DFT results

DFT-PBEsol predicts that tetragonal Hf₂ZrNbO₈ [P4̄m2] has a formation enthalpy of -3.31 eV per atom.
MS2 predicts that a two-dimensional crystal of CdZnBr₄ has a VBM depth below vacuum of 7.30 eV.
PET-OMat-S (machine-learned potential) gives tetragonal TaRuCo₂ [P4/mmm] (remark: without LO-TO splitting) an ω_max(Γ) of 233 cm^-1.
DFT-PBE predicts that rhombohedral Hf₄ZrCN₄ [R3m] ([11̄00] axis strained by +2.4%, remaining dimensions unchanged) has a theoretical VBM–CBM gap of 0.00 eV.